Computed values

With r2SCAN, we obtain for the (11-20) surface of Au3In3BiSb2 (P3m1) (6.9 Å film) a theoretical band gap of 0.00 eV. Calculations on BaEuTi2O5 (I4mm, No. 107) with PBEsol yield a theoretical band gap of 0.00 eV.